DFT results

Ni2AgIn (space group P-6m2), +3% biaxial strain in the (0001) plane, other dimensions held by DFT-LDA → N(E) within ~0.4 eV of E$_F$ 0.772 states/eV per atom
AuAlF$_4$ (space group Cmmm, no. 65) by PBE+D4 → calculated E$_g$ 0.62 eV
Cd$_4$SnSiO$_8$ (space group F$\bar{4}$3m, no. 216) by GGA-PBE (remark: without LO-TO splitting) → ω$_{max}$(Γ) 721 cm^-1
InScO3 (space group R3c) by GGA-PBE (remark: doubtful: it includes the strain energy of another functional's geometry) → ΔH$_f$ -2.55 eV/atom